Computed values

gas-phase ion-pair process e⁻ + C4H2 → CHCC⁺ + CH⁻ + e⁻, parent molecule: butadiyne
functional: PBE0-D3(BJ)//ωB97X-D3(BJ)
remark: not checked against measurements
0 K thermochemical limit for the reaction: 16.82 eV

the gas-phase dissociative electron attachment e⁻ + MoOClBr → MoOCl⁻ + Br
functional: CCSD(T)//ωB97X-D3(BJ)
remark: not checked against measurements; some of this molecule's thresholds have a large triples correction; a ground state's spin is unsure
0 K thermochemical limit for the reaction: 2.23 eV

AlCl(NCO)⁺ formation from gas-phase AlCl2(NCO) (e⁻ + AlCl2(NCO) → AlCl(NCO)⁺ + Cl + 2e⁻)
functional: r2SCAN-D4//ωB97X-D3(BJ)
remark: not checked against measurements
0 K thermochemical limit for the reaction: 12.77 eV

TaCl2(OH)⁻ + Cl dissociation channel of electron attachment to an isolated TaCl3(OH) molecule
functional: CCSD(T)//ωB97X-D3(BJ)
remark: not checked against measurements
0 K thermochemical limit for the reaction: 3.16 eV